Calculations on tetragonal BaScBi [I4/mmm] with r2SCAN+rVV10 yield a reflectance (λ = 450 nm) of 37 %, a reflectance (λ = 550 nm) of 38 %, a reflectance (λ = 633 nm) of 37 % and a reflectance (λ = 650 nm) of 35 %.

With HSE06, we obtain for Ba3Hf2VO9 [C2/m] a max. abs. magnetic moment per V atom (within atomic spheres) of 0.79 μ_B.

With r2SCAN, we obtain for Ba3Pb2ThO9 [P-3m1] an n-type DOS effective mass of 0.30 m₀, an effective density of states for electrons at room temperature of 4.1e+18 cm⁻³, an energy of the next conduction band above the lowest one of 3.27 eV, a hole effective mass m$_{p}$* of 0.79 m₀, a hole DOS mass m$_{dh}$ of 1.3 m₀ and a hole effective density of states (Nv) at room temperature of 3.5e+19 cm⁻³.

Calculations on YRu2Zn2C [P4/mmm] with r2SCAN yield a G-modulus of 89.7 GPa, a Young's modulus of 229 GPa, a Poisson's coefficient ν of 0.28, a mass per unit volume of 8.03 g/cm³, a K of 168 GPa and a universal anisotropy of 0.55.

Calculations on trigonal Sc$_{3}$P$_{2}$S [P$\bar{3}$m1] with r2SCAN yield a C$_{abs}$/V of a small sphere in water (400–700 nm) of 11 μm²/μm³ and a C$_{abs}$/V of a small sphere in water (700–1350 nm) of 15 μm²/μm³.

Calculations on Ca2PbCdCl8 [P2/m] with r2SCAN+rVV10 yield a cell volume per atom of 28 Å³ per atom.

Calculations on orthorhombic SmRuGe [Pnma] with r2SCAN yield an ω$_{p}$ of 2.74 eV, an RMS Fermi velocity of 2.87 ×10⁵ m/s, a product of electrical resistivity ρ and carrier mean free path λ of 20.4 ×10⁻¹⁶ Ω m², a lowest Drude plasma frequency of 1.88 eV, a max. plasma freq. of 3.17 eV and a ρλ product along the best axis of 16.3 ×10⁻¹⁶ Ω m².

With r2SCAN, we obtain for spinel tricobalt tetraselenide a band gap pressure coefficient of -30.4 meV/GPa, a computed dE_g/d ln V of 2.73 eV, a computed volume deformation potential of the minimum direct band gap of 2.34 eV, a logarithmic volume derivative of the magnetic moment of 1.03 and a K of 89.7 GPa.

Calculations on rhombohedral CsRb$_{4}$I$_{5}$ [R$\bar{3}$m] with r2SCAN+rVV10 yield an n-type DOS effective mass of 0.34 m₀, an effective density of states for electrons at room temperature of 5e+18 cm⁻³, an energy of the next conduction band above the lowest one of 0.33 eV, a hole effective mass m$_{p}$* of 3.3 m₀, a hole DOS mass m$_{dh}$ of 4.5 m₀ and a hole effective density of states (Nv) at room temperature of 2.4e+20 cm⁻³.

Calculations on tetragonal Sr$_{5}$Au$_{2}$Bi [I4/mcm] with r2SCAN yield a formation energy from the elements of -0.8 eV/atom.

Calculations on monoclinic BaLaBi$_{2}$Se$_{6}$ [P2$_{1}$/c] with r2SCAN+rVV10 yield a Bi 6s-band center vs. VBM (occupied states) of -10.77 eV, a bismuth 6p occupation number per atom of 2.3, a selenium 4p occupation number per atom of 4.7 and a Se 4p-band center vs. VBM (occupied states) of -2.65 eV.

Calculations on monoclinic K$_{2}$TiH$_{2}$F$_{8}$ [P2$_{1}$/c] with r2SCAN yield a hole effective mass along [100] of 27 m₀.

With r2SCAN, we obtain for tetragonal Cu$_{2}$AlGeS$_{4}$ [I$\bar{4}$2m] a copper 3d occupation number per atom of 9.7, a barycentre of the filled part of the Cu 3d band referenced to the Fermi energy of -2.39 eV, an aluminum 3p occupation number per atom of 1.6, a germanium 4s occupation number per atom of 1.7, a barycentre of the filled part of the Ge 4s band referenced to the Fermi energy of -8.18 eV and a germanium 4p occupation number per atom of 1.9.

With r2SCAN+U, we obtain for Cr4Si2O7Br2 [Pc] a formation energy from the elements of -2.2 eV/atom.

With r2SCAN, we obtain for tetragonal Y$_{4}$Pd$_{15}$In [P4/mmm] a V$_{zz}$ at the In nucleus of -1.60 ×10²¹ V/m², an indium electric field gradient (EFG) asymmetry parameter of 0.00, a magnitude of the In quadrupole coupling constant of 29.9 MHz and a max. NQR freq. (In) of 4.98 MHz.

Calculations on tetragonal Ti$_{3}$Ir$_{2}$Ga [P4/mmm] with r2SCAN yield a V$_{zz}$ at the Ga nucleus of -9.19 ×10²¹ V/m², a gallium electric field gradient (EFG) asymmetry parameter of 0.00, a magnitude of the Ga quadrupole coupling constant of 38.0 MHz and a max. NQR freq. (Ga) of 19.0 MHz.